1. tetragonal niobium nickel silicide (Nb4NiSi) (space group P4/mcc), r2SCAN structure: HSE average Fermi velocity 2.73 ×10⁵ m/s